tetragonal CdMgSSe (1 1 0) surface (space group P4/mmm), 13.6 Å thick film by PBEsol+D3(BJ) => calculated energy band gap 0.00 eV
Cd7HgSe7Te (space group Cm), neutral Cd vacancy (site 2 of 7), 32-atom cell, from the pure elements by DFT-r2SCAN => formation energy E_f 3.66 eV